With DFT (r2SCAN), we obtain for Pr2Pd2Cd (space group No. 127) a mean imaginary part of the interband dielectric function from 800 to 2500 nm of 40.

Calculations on La2Ni3ZnSn4 (space group No. 115) with DFT (r2SCAN) yield a mean imaginary part of the interband dielectric function from 800 to 2500 nm of 24.

With DFT (r2SCAN), we obtain for Ca2Zn17 (space group No. 166) a mean imaginary part of the interband dielectric function from 800 to 2500 nm of 57.

Calculations on La4ThP5 (space group No. 87) with r2SCAN+rVV10 yield a mean imaginary part of the interband dielectric function from 800 to 2500 nm of 0.92.